First-principles data

CaMgBiI in R-3m, rhombohedral by HSE06+D3 (remark: without LO-TO splitting) -> top optical phonon 252 cm⁻¹